WCu3As4 (P-6m2)
functional: r2SCAN+rVV10
formation energy: 0.1 eV/atom

cubic CuS4V2 (Fd-3m)
functional: DFT-PBEsol
formation energy: -0.8 eV/atom

Ag18Au4Cd16Zn11S10 (P-4m2)
functional: r2SCAN+rVV10
formation energy: -0.3 eV/atom

tetragonal Mn6NbV2 (I4/mmm)
functional: DFT-r2SCAN
formation energy: -0.1 eV/atom

tetragonal CaF6Mn2 (I4/mmm)
functional: r2SCAN+U
formation energy: -3.4 eV/atom

hexagonal CoGeZr (P-62m)
functional: DFT-r2SCAN
formation energy: -0.7 eV/atom

hexagonal La3PtRh2 (P6_3/mmc)
functional: DFT-r2SCAN
formation energy: -1.0 eV/atom

cubic CaSiSr (F-43m)
functional: LAK
formation energy: -0.4 eV/atom